Simulation summary

Compound & System & Functional & Remark & Transition-state Bader charge of the reacting O atom [e] & Transition-state Bader charge of the reacting H atom [e] & Transition-state Bader charge of the reacting Si atom [e] & Transition-state Bader charge of the reacting N atom [e] \\
\hline
methylated a-SiO$_2$ slab modeling SiOCH, bearing 2.8 Si-CH$_3$ groups and 1.4 OH groups per nm² & reaction O-H* + SiH2(NEt2)2 → O-SiH2(NEt2)* + HNEt2 (SiH2(NEt2)2 = bis(diethylamino)silane) at a full inhibitor layer of (dimethylamino)trimethylsilane (bound by SiMe3(NMe2) + H* → SiC3H9* + C2H7N; 0.7 per nm²), supercell area of 1.45 nm² & r2SCAN+rVV10 & an unconfirmed saddle; one patch of a glass that a learned potential made; the slab may have a lower form & -1.59 & 0.50 & 2.98 & -1.37 \\